Simulation summary

Within r2SCAN+rVV10, a surface O atom (bonded to Ir, and to B of the adsorbate; 0.8 Å above the adsorbate-free surface's top heavy atom) beside intact adsorbed BCl3 on Ir(111) surface with a 1/4 ML (2×2) oxygen overlayer in fcc hollow sites (surface coverage 0.98 nm⁻²) (remark: partly dissociated, with a bond stretched by over 18%; a bond of the surface opens) is found to have a bonded O–Ir distance of 2.00 angstrom and an O–B bond length to the adsorbate of 1.33 angstrom.